Computed values

| compound | case | functional | atomic spin population (Voronoi partitioning) [electrons] |
|---|---|---|---|
| diamond cubic Si | Cᵢ-Hᵢ associate, charge 0, spin 1/2, about C1 symmetry, nucleus: Si with 1 C at 1.89 Å and 3 Si at 2.32 to 2.43 Å, 3.15 Å from the atom with the most spin | DD-PBE0 on HSE06 geometries | 0.016 |